DFT results

Compound & Functional & Remark & Thermochemical threshold energy at 0 K [eV] \\
\hline
the gas-phase dissociative ionization e⁻ + AlF(OH)2 → Al(OH)2⁺ + F + 2 e⁻ & ωB97M-V//ωB97X-D3(BJ) & not checked against measurements; a structure keeps a stray imaginary mode & 13.92 \\